First-principles data

Within DFT-HSE06, MgCdF4 (Cmmm) (+3% biaxial strain in the (010) plane, other dimensions held) is found to have a computed smallest direct gap of 6.394 eV.
Within PBE+D3(BJ), O4SnZr (P-3m1, no. 164) (under biaxial strain of +1.5% in the (0001) plane, other dimensions fixed) is found to have an energy relative to the unstrained cell of 7.097 meV/atom and a mean in-plane stress, positive in tension of 5.669 GPa.
Re3Al (Cmcm) was studied in LDA (VWN), where its density of states within about 0.2 eV of the Fermi level equals 0.713 states/eV per atom.
A sheet of CrOCl (+2.4% biaxial strain in its plane) was studied in revPBE, where its magnetic moment equals 1.00 μB per atom.